{"compound": "orthorhombic ScBa₂NbO₆", "space_group": "Amm2", "method": "PBE", "ρ_calc [g cm⁻³]": 5.773, "mean distance to the closest neighbouring atom [angstrom]": 2.151, "lattice parameter a [angstrom]": 8.321, "b lattice parameter [angstrom]": 5.916, "unit-cell edge length c [angstrom]": 5.942, "average Ba-site bond length (3 nearest neighbors) [angstrom]": 2.827}
{"compound": "β-LiPb", "system": "uniaxially strained by -2.4% along [110]", "method": "PBEsol", "ρ_calc [g cm⁻³]": 8.344, "mean distance to the closest neighbouring atom [angstrom]": 2.993, "minimum first-shell coordination distance d_min of Li [angstrom]": 2.993, "maximum first-shell bond length around lithium [angstrom]": 3.058, "mean lateral strain ε_lat [%]": 0.723}